{"compound": "Ag1 Al5", "space_group": "P4/mmm, no. 123", "system": "Cd substitutional on Al (Cd_{Al}) (site 1 of 3), 1 out of 20", "method": "HSE", "remark": "doubtful", "energy of substitution [eV]": 0.70}
{"compound": "Mo3 N6 Nb1 Zr2", "space_group": "P312, no. 149", "system": "Sn substitutional on Zr (Sn_{Zr}) (site 1 of 2), 1 out of 6", "method": "GGA-PBEsol", "energy of substitution [eV]": 5.86}
{"compound": "Pb1 Se2", "space_group": "I4/mcm, no. 140", "system": "As substitutional on Se (As_{Se}), 1 out of 16", "method": "LDA", "remark": "doubtful", "energy of substitution [eV]": 0.55}
{"compound": "CuAl2-type FeGe₂", "system": "As substitutional on Ge (As_{Ge}), 1 out of 16", "method": "GGA-PBEsol", "energy of substitution [eV]": 0.16}
{"compound": "C3 Hf1 Si2", "space_group": "P3m1, no. 156", "system": "In substitutional on Si (In_{Si}) (site 3 of 4), 1 out of 16", "method": "PET-OMat-S (machine-learned potential)", "energy of substitution [eV]": 3.02}
{"compound": "Al2 Co1 Cu3 Hf2", "space_group": "P3m1, no. 156", "system": "Cd substitutional on Cu (Cd_{Cu}) (next to 3 Al, 3 Co, 1 Cu and 4 Hf), 1 out of 12", "method": "GGA-PBEsol", "energy of substitution [eV]": 1.13}
{"compound": "Ca1 La1 Se2", "space_group": "I4₁/amd, no. 141", "system": "Br substitutional on Se (Br_{Se}), 1 out of 16", "method": "optPBE-vdW", "remark": "doubtful: it includes the strain energy of another functional's geometry", "energy of substitution [eV]": 1.00}
{"compound": "TaIr", "space_group": "Pmma", "system": "Pt substituting for Ta (site 2 of 2), 1 in 12", "method": "SG4", "remark": "doubtful: it includes the strain energy of another functional's geometry", "energy of substitution [eV]": -0.11}
{"compound": "Nb1 O6 Pb2 Zr1", "space_group": "R3m, no. 160", "system": "Ga substitutional on Pb (Ga_{Pb}) (site 1 of 2), 1 out of 8", "method": "GGA-PBEsol", "energy of substitution [eV]": -0.55}
{"compound": "Cu2 Ge2 Np1", "space_group": "I4/mmm, no. 139", "system": "Mn substitutional on Cu (Mn_{Cu}), 1 out of 10", "method": "r²SCAN", "remark": "doubtful: it includes the strain energy of another functional's geometry", "energy of substitution [eV]": -0.26}
{"compound": "Al6 Au3 Co1", "space_group": "P3m1, no. 156", "system": "Cu substitutional on Au (Cu_{Au}) (next to 7 Al), 1 out of 12", "method": "BEEF-vdW", "energy of substitution [eV]": 0.27}
{"compound": "ordered Mg₀.₇₅Zn₀.₂₅O", "space_group": "Imm2, no. 44", "system": "Cd substitutional on Zn (Cd_{Zn}), 1 out of 4", "method": "LDA", "remark": "doubtful: it includes the strain energy of another functional's geometry", "energy of substitution [eV]": 1.44}